Computed values

formula	symmetry	case	method	remark	migration energy in the (001) plane [eV]	upper bound on the migration barrier for three-dimensional diffusion [eV]	maximum saddle-point energy of the dopant-moving jumps, with the lowest dopant–vacancy pair as zero [eV]
NbB<sub>2</sub> (niobium diboride)	P6/mmm	Mn diffusing by the vacancy mechanism, on Nb's site, paired with a vacancy of Nb	PBEsol on r2SCAN geometries	not checked against measurements; an upper bound; activation energies built on it missed their lab check	5.34	7.32	2.15